At the HSE06 level, interstitial H near the interface of amorphous Al2O3 on amorphous SiO2 (4.3 Å into the amorphous SiO2 from interface 2, bonded to 1 O at charge +1, bonded to 1 Si at charge -1) (remark: one site in one model; a metastable level; its rebonding leaves an atom further out short of a bond; the H stays a proton, with its electrons on the stack's own atoms; this method missed its lab check) shows an E(0/-1) − E_V, with E_V of amorphous Al₂O₃ of 3.54 eV, an E_C − E_t (0/-1, a-Al₂O₃) of 1.90 eV, an E(0/-1) − E_V, with E_V of amorphous SiO₂ of 4.03 eV and an E_C − E_t (0/-1, a-SiO₂) of 3.44 eV.